Calculated properties

We ran r2SCAN+D3(BJ)-ATM on the (010) face of CuLaSrTe<sub>3</sub> in P2<sub>1</sub>/m (film thickness 6.6 Å) and found that its electron affinity (EA) is 3.3 eV.